Calculated properties

Formula	Space group	Case	Method	Remark	Result	expt.
27R-SiC	R3m	biaxial ε$_{∥}$ = -1.2%, (0001) plane	PBEsol	-	hole mass (harmonic mean over directions) 0.730 m_e; energy relative to the unstrained cell 5.770 meV/atom; mean in-plane stress, positive in tension -7.531 GPa	unstrained SiC (phase not stated): hole mass 1 m_e (mean value)
Ge1 O6 Si2	C2	biaxial ε$_{∥}$ = +1.5%, (001) plane	PBE	doubtful	hole mass (harmonic mean over directions) 3.342 m_e	-